Calculated properties

Q: What does PBE give for Cd2 Hg2 S1 Se2 Te1 (#35)?
A: The E_mix (ref. HgCdSeTe and HgCdSeS, both Pmm2) is 7.737 meV/atom.